{"formula": "hexagonal Pd6SnSb2", "sg": "P-62m", "xc": "r2SCAN", "intraband plasma frequency [eV]": 4.92, "root-mean-square Fermi velocity [×10⁵ m/s]": 7.24, "ρ_0λ product [×10⁻¹⁶ Ω m²]": 15.9, "lowest plasma frequency ω_p [eV]": 4.36, "largest intraband plasma frequency [eV]": 5.17, "resistivity–mean free path product along the best axis [×10⁻¹⁶ Ω m²]": 14.4}
{"formula": "hexagonal Sc5ZrIn3", "sg": "P63/mcm", "xc": "r2SCAN", "intraband plasma frequency [eV]": 1.62, "root-mean-square Fermi velocity [×10⁵ m/s]": 1.78, "ρ_0λ product [×10⁻¹⁶ Ω m²]": 38.8, "lowest plasma frequency ω_p [eV]": 1.09, "largest intraband plasma frequency [eV]": 2.36, "resistivity–mean free path product along the best axis [×10⁻¹⁶ Ω m²]": 20.0}
{"formula": "Pd3Au4Bi", "sg": "I4/mmm", "xc": "r2SCAN", "intraband plasma frequency [eV]": 4.77, "root-mean-square Fermi velocity [×10⁵ m/s]": 6.65, "ρ_0λ product [×10⁻¹⁶ Ω m²]": 15.3, "lowest plasma frequency ω_p [eV]": 4.51, "largest intraband plasma frequency [eV]": 4.89, "resistivity–mean free path product along the best axis [×10⁻¹⁶ Ω m²]": 14.8}
{"formula": "cubic Cu3CoS4", "sg": "P-43m", "xc": "r2SCAN", "intraband plasma frequency [eV]": 1.71, "root-mean-square Fermi velocity [×10⁵ m/s]": 2.21, "ρ_0λ product [×10⁻¹⁶ Ω m²]": 39.5}
{"formula": "cubic CaLaPd4", "sg": "F-43m", "xc": "r2SCAN", "intraband plasma frequency [eV]": 3.60, "root-mean-square Fermi velocity [×10⁵ m/s]": 3.84, "ρ_0λ product [×10⁻¹⁶ Ω m²]": 15.8}
{"formula": "Ta6NbW", "sg": "Cmmm", "xc": "r2SCAN", "intraband plasma frequency [eV]": 7.22, "root-mean-square Fermi velocity [×10⁵ m/s]": 5.60, "ρ_0λ product [×10⁻¹⁶ Ω m²]": 5.64, "lowest plasma frequency ω_p [eV]": 6.69, "largest intraband plasma frequency [eV]": 8.13, "resistivity–mean free path product along the best axis [×10⁻¹⁶ Ω m²]": 4.46}
{"formula": "Ba2Pd2Bi", "sg": "C2/c", "xc": "r2SCAN+rVV10", "intraband plasma frequency [eV]": 1.97, "root-mean-square Fermi velocity [×10⁵ m/s]": 2.64, "ρ_0λ product [×10⁻¹⁶ Ω m²]": 37.3, "lowest plasma frequency ω_p [eV]": 1.31, "largest intraband plasma frequency [eV]": 2.45, "resistivity–mean free path product along the best axis [×10⁻¹⁶ Ω m²]": 27.1}
{"formula": "orthorhombic SrLaAu4", "sg": "Immm", "xc": "r2SCAN", "intraband plasma frequency [eV]": 4.27, "root-mean-square Fermi velocity [×10⁵ m/s]": 5.06, "ρ_0λ product [×10⁻¹⁶ Ω m²]": 16.2, "lowest plasma frequency ω_p [eV]": 3.68, "largest intraband plasma frequency [eV]": 4.72, "resistivity–mean free path product along the best axis [×10⁻¹⁶ Ω m²]": 13.6}